Simulation summary

crystal & symmetry & case & functional & remark & surface energy σ [J/m²] & measured \\
\hline
ordered In$_{0.5}$Ga$_{0.5}$Bi & No. 156 & (11$\bar{2}$0) surface plane, 4.6 Å film & PBEsol & - & 0.28 & - \\
Mn$_{2}$FeNi & No. 99 & (110) surface plane, 3.5 Å film & MEAM (force field) & - & 1.79 & - \\
NaInO$_{2}$ & No. 166 & (10$\bar{1}$0) surface plane, 4.7 Å film & PBE & - & 1.46 & - \\
TaTiC$_{2}$ & No. 123 & (110) surface plane, 8.8 Å film & revPBE & doubtful: it includes the strain energy of another functional's geometry & 1.41 & - \\
CaCo$_{2}$P$_{2}$ & No. 139 & (100) surface plane, 7.6 Å film & CHGNet 0.3.0 (machine-learned potential) & - & 0.88 & - \\
Cd3SSe2 & Cmc21 & (110) surface, 12.7 Å film & PBE & - & 0.25 & - \\
SiO$_{2}$ & No. 141 & (100) surface plane, 5.3 Å film & MACE-MPA-0 (machine-learned potential) & - & 0.99 & SiO2 (phase not stated): mean surface energy = 0.2577 J/m² (powder, filler surface in air, sum of dispersion and polar components, gravimetric wetting measurement) \\
AlGaO3 & R3c & (11-20) surface, 4.9 Å film & LDA & - & 1.96 & - \\